Simulation summary

TiZrGe in Cmcm, +1.2% biaxial strain in the (001) plane; PBEsol; lattice constant a: 3.873 Å; lattice constant b: 10.15 Å; lattice constant c: 5.542 Å; density: 6.457 g/cm³; mean distance to the nearest neighbour: 2.678 Å; shortest distance from Ti to its first shell of neighbours: 2.634 Å
rhombohedral CdMgSSe in R3m, No. 160, +2.25% strain applied along the [11-20] axis; GLLB-SC; hole mass (harmonic mean over directions): 0.505 m_e
B2 RuAl in Pm-3m, No. 221; revTPSS; formation energy: -0.6 eV per atom; vs expt.: formation enthalpy = -120 kJ/mol
tetragonal Al2Th3 in P4/mbm, No. 127, (001) in-plane biaxial strain of +3%; PBEsol; lowest optical phonon at the zone centre (negative if imaginary): 30.82 cm⁻¹
rhombohedral Bi2Te3 in R-3m, No. 166; PBE+D3(BJ); theoretical smallest direct gap: 0.263 eV; vs expt.: smallest direct gap = 0.18 eV
trigonal SnWTe4 in P3m1, No. 156; LDA; density of states within about 0.2 eV of the Fermi level: 0.581 states/eV per atom
NaCl-type AgCl; PBEsol; density: 5.899 g/cm³; mean distance to the nearest neighbour: 2.722 Å; lattice constant a: 5.444 Å; mean distance from the Ag site to its 6 nearest neighbours: 2.722 Å; vs expt.: density = 5.6 g/cm³ (cerargyrite), a = 5.545 Å (rock salt, 293 K)
tetragonal ZnO in P42/mnm, No. 136, (001) in-plane biaxial strain of -0.5%; PBE; theoretical band gap: 0.8 eV; vs expt.: unstrained ZnO (P63mc): band gap = 3.2 eV (300 K)
GaTaO4 in Cmc21, -1% biaxial strain in the (010) plane; PBE (remark: doubtful); hole mass (harmonic mean over directions): 1.415 m_e
ZnHgSTe in R3m; LDA; formation energy: -0.4 eV per atom
monoclinic CdCaSi2O6 in C2/c, No. 15; LDA; bulk modulus: 116 GPa
inverse perovskite Ba3PbO in Pm-3m, -2.4% biaxial strain in the (001) plane; PBEsol; energy relative to the unstrained cell: 10.92 meV/atom; mean in-plane stress, positive in tension: -2.356 GPa